DFT results

monoclinic P21/c HfO2 with 3.12% cation-site Mg doping and 1.56% of O sites vacant for charge compensation, in-plane cell vectors of the polar phase's (001) plane scaled by -1% biaxial strain, own orientation of lowest energy, one special quasi-random Hf31MgO63 cell; r2SCAN (remark: not checked against measurements); energy relative to the polar o-phase (Pca2_1) film -50.5 meV per formula unit
gaseous TiCl2(NH2)2, name: diamidodichlorotitanium; PBE0-D3(BJ)//ωB97X-D3(BJ) (remark: not checked against measurements); vertical IP 9.71 eV; IP_ad 8.99 eV; vertical electron affinity (VEA) 0.84 eV; AEA 1.54 eV; VDE (anion) 2.01 eV
adsorbate layer of OH on NiSi2(111) with Si termination, cell cross-section 1.15 nm^2; RPBE//rev-vdW-DF2 (remark: not checked against measurements; the surface itself rearranges; may be far too high, as forms that rebuild the surface were set aside); average formation energy per adsorbate with respect to H2O and H2 gases, 13.0 adsorbates/nm² -0.57 eV; average formation energy per adsorbate with respect to H2O and H2 gases, 15.6 adsorbates/nm² -0.44 eV
H-covered Ge(001)-2×1, strained by −3.0% in its plane, reaction H* + H* → H2(g) (recombinative desorption) with one atom from each of two neighbouring top atoms that aren't dimerised (GeH-H and GeH-H), periodic surface cell, 2.41 nm²; transition-state theory on RPBE//r2SCAN+rVV10 (remark: r2SCAN+rVV10 missed its lab check on barriers; a lower path may exist); log10 k (k in s⁻¹) at 300 °C -0.7; log10 k (k in s⁻¹) at 400 °C 1.8; log10 k (k in s⁻¹) at 500 °C 3.6
amorphous InGaZnO4, In atom (neighbours O at 2.05, 2.09, 2.19 and 2.20 Å; nearest metal Zn at 3.05 Å; 4.39 Å from the defect) at an O vacancy (charge +1; the missing O was bonded to 2 In, 1 Ga and 1 Zn; nearest metals Zn at 2.2 Å, In at 2.2 Å, In at 2.4 Å, Ga at 2.8 Å and Zn at 3.2 Å); LAK on r2SCAN geometries (remark: a learned potential made the glass; it may ionize in a larger cell; this form is never the stable one in HSE06); site-projected s spin magnetisation (PAW sphere) 0.004 electrons; on-site p spin magnetisation within the PAW radius 0.002 electrons; d spin density integrated over the atom's PAW sphere 0.001 electrons
beta-Si3N4 (P63/m), O on N's site next to Si on N's site, in its lowest form at each charge; r2SCAN (remark: the supercell may bias an open shell's anisotropy; not checked against measurements); lowest principal value of the elastic dipole tensor for q = -1, E_F = E_VBM (positive = expansive) 11.3 eV; second-largest principal value of the elastic dipole tensor P_ij at q = -1 with the Fermi level at the valence band edge (positive sign for expansion) 24.1 eV; largest elastic dipole eigenvalue at charge -1, Fermi energy at the valence-band maximum (positive if the lattice expands) 46.8 eV
Mo (Im-3m), free-standing 2.9 nm thick (110) film, 13 atomic layers; RPBE on rescaled r2SCAN geometries; g(E_F), electronic density of states per atom at the Fermi level 0.687 states/(eV atom)
bare TiN(100) surface, reaction Ru(C6H6)(chd) → Ru(chd)* + C6H6* (Ru(C6H6)(chd) = (benzene)(1,3-cyclohexadiene)ruthenium) at a full inhibitor layer of butanethiol (bound by BuSH → C4H9S* + ½ H2; 5.6 per nm²), less one molecule per cell,, 1.78 nm² slab cell, gas phase at 10 Pa; transition-state theory on optB88-vdW//r2SCAN+rVV10 (remark: not checked against measurements; from a constrained structure, not a true saddle; its electronic state is in doubt; the inhibitors move aside, over an unknown barrier; the reference layer relaxed to a lower form; with estimated vibrations); log10(k/s⁻¹) from the adsorbed state at 250 °C -29.3
amorphous HfO2 with 6.7 OH per nm², reaction O-[C4H12NSi]* + HfCpCl3 → O-Hf(C5H5)Cl2* + [C4H12NSi]Cl (HfCpCl3 = trichloro(cyclopentadienyl)hafnium) at a full inhibitor layer of bis(dimethylamino)dimethylsilane (bound by SiMe2(NMe2)2 + H* → SiC4H12N* + C2H7N; 1.7 per nm²), 1.19 nm² cell; r2SCAN+rVV10 (remark: not checked against measurements; an unconfirmed saddle; one patch of a glass that a learned potential made); transition-state energy relative to the separated reactants 1.51 eV; barrier height measured from the adsorbed state 2.06 eV
hydroxylated (101) face of α-cristobalite SiO2 with 4.9 OH nm⁻² present as single silanols, band of the O-H stretch of OH bonded to two Hf (one mode per cell) at the reacting site after the step Hf-O-H* + HfCl4 → Hf-O-HfCl3* + HCl (earlier: HfCl4 binds at O-H and loses Cl as HCl, then H2O replaces the grafted group's Cl with OH, releasing HCl (three times)), supercell cross-section 1.6 nm²; PBEsol (remark: not checked against measurements; the product may have lower forms; rough, from few k-points); infrared intensity per cell, sum of the two in-plane polarizations 120 km/mol
bare (0001)-oriented ruthenium surface, O atom (bonded to 3 Ru of the surface) of the adsorbed product of the step RuO4 → RuO3* + O*, 0.99 nm⁻² coverage; r2SCAN+rVV10 (remark: the product may have lower forms); length of the shortest bond from oxygen to surface ruthenium 1.97 Å; d_max(O–Ru) to the surface 2.01 Å; height h above the top non-H atom of the adsorbate-free slab 1.2 Å
the Σ21 (4-21)[11-2] symmetric tilt grain boundary in CsCl-type NiAl; LAK + Landauer transport (remark: the same calculation in r2SCAN missed its lab check on pure metals' clean boundaries); areal resistance 0.653 fΩ m²; mean probability of electron backscattering at the interface 40.1 %; specific Landauer conductance (per unit area) 0.6137 ×10¹⁵ S/m²
gas-phase ion-pair formation e⁻ + GeMeBr2 → GeBr2⁻ + CH3⁺ + e⁻; r2SCAN-D4//ωB97X-D3(BJ) (remark: not checked against measurements); 0 K thermochemical threshold energy 9.74 eV
amorphous In-Ga oxide (In:Ga = 2:1), O atom (bonded to 1 In and 2 Ga at 1.93 to 2.05 Å), defect-free, quenched sample 2; r2SCAN with semicore states (remark: such values missed their lab check; a learned potential made the glass); nuclear quadrupole coupling constant C_Q of ¹⁷O 5.77 MHz
amorphous Ga-Zn oxide (Ga:Zn = 2:1), Zn atom (bonded to 5 O at 1.94 to 2.23 Å), defect-free, quenched sample 1; r2SCAN (remark: such values missed their lab check; a learned potential made the glass); ⁶⁷Zn quadrupole coupling constant (C_Q) -16.5 MHz; η_Q 0.43
solid-to-gas transition of Os3(CO)12, crystalline molecular solid, P21/c symmetry, primitive-cell Z = 4; PBE0-D4//rev-vdW-DF2 (remark: the same calculation in rev-vdW-DF2 missed its lab check on differences between like compounds); E_sub (no ZPE or thermal corrections) 128.8 kJ/mol; ΔH_sub(298 K) 123.1 kJ/mol; D4 dispersion contribution to the static sublimation energy 148.2 kJ/mol